DFT results

PBEsol run on Si2CGe (11-20) (space group P3m1), 5.1 Å thick layer finished: surface energy = 0.7 J/m2
PBEsol run on AuRbI3 (100) (space group C2/m), 5.9 Å thick layer finished: surface energy = 0.1 J/m2